DFT results

3C-carborundum, complex formed by a C-on-Si antisite and interstitial H (C_{Si}–H_{i}), 3C polytype, charge 0, spin 1/2, about C3v symmetry, nucleus: C with 1 H at 1.09 Å and 3 Si at 1.85 Å, 2.74 Å from the atom with the most spin by HSE06 hybrid DFT -> isotropic ¹³C hyperfine coupling a 43.9 MHz, axial ¹³C hyperfine coupling b (A∥ = a + 2b) 4.76 MHz, net spin on the atom (in its Voronoi cell) 0.039 electrons, net s spin on the atom (in its PAW sphere) 0.007 electrons, net p spin on the atom (in its PAW sphere) 0.025 electrons